DFT results

Formula; Space group; Theory; Result
intermetallic VIr; Pm-3m; LDA; "density of states within about 0.2 eV of the Fermi level 2.075 states/eV per atom; mean Fermi velocity 2.816 10⁵ m/s; spin polarisation near the Fermi level 12.47 %; largest spin moment on one atom 0.688 μB"
LiLa2RuO6; P21/c; r²SCAN+rVV10; calculated band gap 0.98 eV